- CuAl$_3$As$_2$Se$_2$ (P-4m2), temp. 300 K: DFT-r2SCAN κ$_L$ ∥ a (within one 100 nm grain) 6.5 W/(m·K), b-axis lattice thermal conductivity of a single 100 nm grain 6.5 W/(m·K), κ$_L$ along c in a single 100 nm grain 1.9 W/(m·K)
- La2S3 (Pnma), at 600 K: r2SCAN+rVV10 κ$_L$ ∥ a (within one 100 nm grain) 1.2 W/(m·K), b-axis lattice thermal conductivity of a single 100 nm grain 1.6 W/(m·K), κ$_L$ along c in a single 100 nm grain 1.0 W/(m·K)
- Ho$_2$Te$_4$O$_{11}$ (C2/c), temp. 300 K: DFT-r2SCAN κ$_L$ ∥ a (within one 100 nm grain) 2.4 W/(m·K), b-axis lattice thermal conductivity of a single 100 nm grain 1.9 W/(m·K), κ$_L$ along c in a single 100 nm grain 1.6 W/(m·K)
- ordered BeTe$_{0.5}$S$_{0.5}$ (I-42d), temp. 600 K: DFT-r2SCAN κ$_L$ ∥ a (within one 100 nm grain) 6.3 W/(m·K), b-axis lattice thermal conductivity of a single 100 nm grain 6.3 W/(m·K), κ$_L$ along c in a single 100 nm grain 6.9 W/(m·K)
- yttrium nitride YN (P6$_3$/mmc), temp. 600 K: DFT-r2SCAN κ$_L$ ∥ a (within one 100 nm grain) 8.6 W/(m·K), b-axis lattice thermal conductivity of a single 100 nm grain 8.6 W/(m·K), κ$_L$ along c in a single 100 nm grain 20 W/(m·K)
- RuSbS (P21/c), at 300 K: DFT-r2SCAN κ$_L$ ∥ a (within one 100 nm grain) 9.3 W/(m·K), b-axis lattice thermal conductivity of a single 100 nm grain 8.9 W/(m·K), κ$_L$ along c in a single 100 nm grain 9.1 W/(m·K)
- defect chalcopyrite HgAl$_2$Te$_4$, temp. 300 K: r2SCAN+rVV10 κ$_L$ ∥ a (within one 100 nm grain) 1.1 W/(m·K), b-axis lattice thermal conductivity of a single 100 nm grain 1.1 W/(m·K), κ$_L$ along c in a single 100 nm grain 0.97 W/(m·K)
- MgMn$_2$(BO$_3$)$_2$ (R-3), temp. 300 K: r2SCAN+U κ$_L$ ∥ a (within one 100 nm grain) 3.8 W/(m·K), b-axis lattice thermal conductivity of a single 100 nm grain 3.8 W/(m·K), κ$_L$ along c in a single 100 nm grain 3.1 W/(m·K)
- W3MoSe2S6 (P3m1), at 600 K: r2SCAN+rVV10 κ$_L$ ∥ a (within one 100 nm grain) 28 W/(m·K), b-axis lattice thermal conductivity of a single 100 nm grain 28 W/(m·K), κ$_L$ along c in a single 100 nm grain 0.21 W/(m·K)
- ordered Mg$_{0.5}$Cd$_{0.5}$SiAs$_2$ (I-4), temp. 300 K: DFT-r2SCAN κ$_L$ ∥ a (within one 100 nm grain) 4.2 W/(m·K), b-axis lattice thermal conductivity of a single 100 nm grain 4.2 W/(m·K), κ$_L$ along c in a single 100 nm grain 3.3 W/(m·K)
- barium copper tungsten oxide Ba$_2$CuWO$_6$ (I4/mmm), temp. 300 K: DFT-r2SCAN κ$_L$ ∥ a (within one 100 nm grain) 4.5 W/(m·K), b-axis lattice thermal conductivity of a single 100 nm grain 4.5 W/(m·K), κ$_L$ along c in a single 100 nm grain 2.6 W/(m·K)
- VN (I41md), at 300 K: DFT-r2SCAN κ$_L$ ∥ a (within one 100 nm grain) 69 W/(m·K), b-axis lattice thermal conductivity of a single 100 nm grain 69 W/(m·K), κ$_L$ along c in a single 100 nm grain 44 W/(m·K)
- AlSiAsSe (P3m1), temp. 600 K: r2SCAN+rVV10 κ$_L$ ∥ a (within one 100 nm grain) 11 W/(m·K), b-axis lattice thermal conductivity of a single 100 nm grain 11 W/(m·K), κ$_L$ along c in a single 100 nm grain 0.60 W/(m·K)
- O'3-NaNiO$_2$ (C2/m), temp. 300 K: r2SCAN+U κ$_L$ ∥ a (within one 100 nm grain) 9.8 W/(m·K), b-axis lattice thermal conductivity of a single 100 nm grain 24 W/(m·K), κ$_L$ along c in a single 100 nm grain 5.7 W/(m·K)
- silver scandium tin sulfide AgScSnS$_4$ (Imma), temp. 300 K: DFT-r2SCAN κ$_L$ ∥ a (within one 100 nm grain) 1.6 W/(m·K), b-axis lattice thermal conductivity of a single 100 nm grain 1.5 W/(m·K), κ$_L$ along c in a single 100 nm grain 1.2 W/(m·K)
- potassium sodium gold oxide KNa$_2$AuO$_2$ (Pnnm), temp. 300 K: DFT-r2SCAN κ$_L$ ∥ a (within one 100 nm grain) 1.9 W/(m·K), b-axis lattice thermal conductivity of a single 100 nm grain 1.6 W/(m·K), κ$_L$ along c in a single 100 nm grain 2.0 W/(m·K)
- Cu2MnSnTe4 (I-42m), at 300 K: r2SCAN+rVV10 κ$_L$ ∥ a (within one 100 nm grain) 3.2 W/(m·K), b-axis lattice thermal conductivity of a single 100 nm grain 3.2 W/(m·K), κ$_L$ along c in a single 100 nm grain 2.5 W/(m·K)
- CaMn$_2$O$_4$ marokite, temp. 300 K: r2SCAN+U κ$_L$ ∥ a (within one 100 nm grain) 4.1 W/(m·K), b-axis lattice thermal conductivity of a single 100 nm grain 3.9 W/(m·K), κ$_L$ along c in a single 100 nm grain 5.3 W/(m·K)
- PdGeS (Pca21), at 600 K: DFT-r2SCAN κ$_L$ ∥ a (within one 100 nm grain) 5.3 W/(m·K), b-axis lattice thermal conductivity of a single 100 nm grain 4.2 W/(m·K), κ$_L$ along c in a single 100 nm grain 5.8 W/(m·K)
- scandium gallium molybdenum oxide ScGa$_2$MoO$_6$ (C2/c), temp. 600 K: r2SCAN+U κ$_L$ ∥ a (within one 100 nm grain) 4.5 W/(m·K), b-axis lattice thermal conductivity of a single 100 nm grain 5.4 W/(m·K), κ$_L$ along c in a single 100 nm grain 7.5 W/(m·K)
- Sr3Fe2O4Cl2 (I4/mmm), at 300 K: r2SCAN+U κ$_L$ ∥ a (within one 100 nm grain) 3.9 W/(m·K), b-axis lattice thermal conductivity of a single 100 nm grain 3.9 W/(m·K), κ$_L$ along c in a single 100 nm grain 0.94 W/(m·K)
- BiVO(PO4) (P-1), at 300 K: r2SCAN+U κ$_L$ ∥ a (within one 100 nm grain) 2.9 W/(m·K), b-axis lattice thermal conductivity of a single 100 nm grain 3.6 W/(m·K), κ$_L$ along c in a single 100 nm grain 3.2 W/(m·K)
- MnTa2S6 (C2/m), at 300 K: r2SCAN+rVV10 κ$_L$ ∥ a (within one 100 nm grain) 1.0 W/(m·K), b-axis lattice thermal conductivity of a single 100 nm grain 16 W/(m·K), κ$_L$ along c in a single 100 nm grain 4.3 W/(m·K)
- ordered Hg$_{0.5}$Cd$_{0.5}$Se (Pmn2$_1$), temp. 300 K: r2SCAN+rVV10 κ$_L$ ∥ a (within one 100 nm grain) 0.60 W/(m·K), b-axis lattice thermal conductivity of a single 100 nm grain 0.42 W/(m·K), κ$_L$ along c in a single 100 nm grain 0.43 W/(m·K)